crystal; symmetry; system; theory; maximum atom-resolved spin moment [μB]; lab value
Li2CoCr3O8; P-1, #2; -; PBE+U; 2.930; -
alpha-CoSO4; -; +2.4% biaxial strain in the (100) plane; RPBE; 2.581; unstrained CoSO4 (α, Cmcm): ordered moment = 3.3 μB (for Co, 4.2 K)